Computed values

Cr4GeC2As (11-20) (P-6m2, no. 187), thickness t = 7.3 Å | HSE06 hybrid DFT | computed bandgap energy: 0.00 eV
InTl2YBr6 (R3, no. 146), cadmium atom occupying a thallium lattice site (site 2 of 2), 1 of 6 replaced | DFT-LDA (remark: doubtful: it includes the strain energy of another functional's geometry) | substitutional energy: 1.42 eV
W5Nb2Al (Pm, no. 6) | r2SCAN meta-GGA | N(E) within ~0.4 eV of EF: 0.626 states/eV per atom | modulus of rigidity (Hill average): 99.83 GPa | VRH Young's modulus: 264.2 GPa | Poisson's ratio (Voigt–Reuss–Hill average): 0.323 | isotropic aggregate VP: 5.144 km s⁻¹ | S-wave velocity of the polycrystalline material: 2.629 km s⁻¹
NiCoGeSi (110) (Pmm2, no. 25), thickness t = 8.9 Å | DFT (PBEsol) (remark: doubtful: the cells may differ in a second way, such as a distortion that only some of them made, so their differences needn't come from the stated change) | largest single-site spin moment (m_max): 0.000 μ_B
SbAlTe3 (010) (P2_1/m, no. 11), thickness t = 4.0 Å | HSE06 hybrid DFT | computed bandgap energy: 2.34 eV
Cu2ScMg (Fm-3m, no. 225) | DFT (PBEsol) | C44: 56.63 GPa | Poisson's ratio (Voigt–Reuss–Hill average): 0.300 | isotropic aggregate VP: 5.256 km s⁻¹ | S-wave velocity of the polycrystalline material: 2.809 km s⁻¹ | θD from elastic constants: 373.3 K
Zn7Ir3 (010) (C2/m, no. 12), thickness t = 7.7 Å | DFT (PBEsol) | work function: 4.55 eV
Ni4Au2CuAg2 (C2/m) | DFT (PBEsol) | V/N: 13.4 Å³ per atom